compound  symmetry  case  theory  remark  surface energy σ [J/m²]
Hf4S  P2/c  (001) surface, 5.7 Å film  DFT-r2SCAN  -  1.99
In2CuAu3Sn3(11-20) surface  P3m1  4.6 Å film  DFT-r2SCAN  -  0.57
MoNi2(001) surface  I4/mmm  21.5 Å film  vdW-DF3-opt1  -  2.53
CuCd2InS4(100) surface  I-42m  5.6 Å film  PBEsol+D3  doubtful: it includes the strain energy of another functional's geometry  1.13
Ga2AlP3  Cc  (010) surface, 17.3 Å film  DFT-r2SCAN  -  1.01
tetragonal double perovskite Ba2YTaO6(100) surface  -  5.9 Å film  DFT-r2SCAN  -  1.09
CsCl-type GdCu(110) surface  -  7.3 Å film  PET-OMat-S (machine-learned potential)  -  0.79
TaIr5(100) surface  Cmmm  5.8 Å film  DFT-r2SCAN  -  3.44
TlGeI3  Pnma  (010) surface, 4.3 Å film  DFT-PBEsol  -  0.13
La5Ag4Al(110) surface  P4/mmm  10.6 Å film  HISS  doubtful: it includes the strain energy of another functional's geometry  0.84
NbWMo2(110) surface  F-43m  4.5 Å film  MACE-MPA-0 (machine-learned potential)  -  2.62
Mg2Y3  P4/mmm  (110) surface, 10.4 Å film  DFT-HSE06  doubtful: it includes the strain energy of another functional's geometry  0.97
Ag2Cu3(100) surface  P4/mmm  4.2 Å film  DFT (LDA)  doubtful: it includes the strain energy of another functional's geometry  1.67
Mo4BSi(101) surface  P4/mcc  5.5 Å film  DFT-HSE06  doubtful: it includes the strain energy of another functional's geometry  2.76
Nb4VMn5(101) surface  P4/mmm  8.8 Å film  DFT-r2SCAN  doubtful: a missing or small moment may come from starting with too little spin, or none  3.39
MgYPt2  P4/mmm  (110) surface, 4.9 Å film  DFT-PBEsol  -  1.15
Mg2Co3Ga(10-10) surface  P63/mmc  8.4 Å film  DFT-r2SCAN  doubtful: it includes the strain energy of another functional's geometry  1.76
V3Mo2  R-3m  (11-20) surface, 8.5 Å film  DFT (LDA)  doubtful: it includes the strain energy of another functional's geometry  3.07
Ca3STe2  P63/mmc  (10-10) surface, 11.0 Å film  DFT-r2SCAN  doubtful: the cells may differ in a second way, such as a distortion that only some of them made, so their differences needn't come from the stated change  1.00
CuAl4(10-11) surface  R-3m  12.1 Å film  r2SCAN+D3(BJ)  -  1.34
K3BP2(110) surface  C2/c  12.3 Å film  PET-OMat-S+D3(BJ) (machine-learned potential)  -  0.38
TiV2WN2(010) surface  Imm2  6.3 Å film  DFT-PBEsol  -  2.28
Sc4SiTe3(100) surface  I4/mmm  5.7 Å film  MACE-MPA-0 (machine-learned potential)  -  0.37
Hg3SSe2(100) surface  Cmc21  19.2 Å film  Stillinger-Weber (force field)  -  0.54